Computed values

| Formula | Symmetry | Case | Functional | Remark | Result |
|---|---|---|---|---|---|
| beta-Si3N4 | P6_3/m | migration of the Sn interstitial, path: the lowest for long-range travel along one line, charge 0 | DFT-r2SCAN | not checked against measurements | migration barrier 0.07 eV; migration volume (positive if pressure raises the barrier) -0.4 Å³; slope of the migration barrier with tensile biaxial strain in the (001) plane -9 meV/%; slope of the migration barrier with tensile strain under uniaxial stress along [100] -3 meV/% |
| diffusion of the Co vacancy in bulk CoSi2 | - | - | DFT-PBEsol | the same calculation in r2SCAN missed its lab check | migration barrier 2.56 eV |
| the Al adatom on Al-terminated D023 Al3Zr(110) | - | ideal cut, lowest-energy termination | DFT-PBEsol | the same calculation in r2SCAN missed its lab check on pure metals' adatoms | migration barrier (along [-110]) 0.80 eV; activation energy of diffusion, formation plus migration (along [-110], stoichiometric crystal at 300 °C) 1.09 eV; migration barrier (across [-110]) 1.13 eV; activation energy of diffusion, formation plus migration (across [-110], stoichiometric crystal at 300 °C) 1.43 eV |
| Ni1 Si1 | Pnma | Si_i defect | DFT-r2SCAN | this method missed its lab check on diffusion in compounds; its lowest form is Si on Ni's site plus Ni interstitial | migration barrier (along a) 1.68 eV; activation energy of diffusion, formation plus migration (along a, stoichiometric crystal at 300 °C) 4.59 eV; migration barrier counted from the lowest metastable state on its path (along a) 0.96 eV; migration barrier (along b) 1.14 eV; activation energy of diffusion, formation plus migration (along b, stoichiometric crystal at 300 °C) 4.04 eV; migration barrier counted from the lowest metastable state on its path (along b) 0.42 eV |